Simulation summary

We ran r²SCAN+rVV10 on a loss peak (mostly the umbrella of CH3 bonded to Si) in the infrared difference spectrum (after less before, reacting groups only, field normal to the surface, 20 cm-1 line width) of the step O-SiMe3* + ZrCl4 → O-ZrCl3* + SiMe3Cl (earlier: SiMe3(NMe2) binds at O-H and loses NMe2 as HNMe2) on hydroxylated (101) face of α-cristobalite SiO₂ with 4.9 OH nm⁻² present as single silanols (simulation cell of 1.6 nm²) (remark: not checked against measurements; the product may have lower forms) and found that its IR int. loss (normalized per cell, height-matched single line) is 15 km/mol.

When a loss peak (mostly the antisymmetric C-H stretch of CH3 bonded to C) in the infrared difference spectrum (after less before, reacting groups only, field normal to the surface, 20 cm-1 line width) of the step N-Hf(NH2)(NEtMe)2* + NH3 → N-Hf(NH2)2(NEtMe)* + HNEtMe (earlier: Hf(NEtMe)4 binds at N-H and loses NEtMe as HNEtMe, then NH3 replaces the grafted group's NEtMe with NH2, releasing HNEtMe) on (0001) surface of β-Si₃N₄ bearing 6.0 NH₂ and 6.0 NH per square nanometer (simulation cell of 1.5 nm²) is calculated with r²SCAN+rVV10 (remark: not checked against measurements; the product may have lower forms), the IR int. loss (normalized per cell, height-matched single line) is 22 km/mol.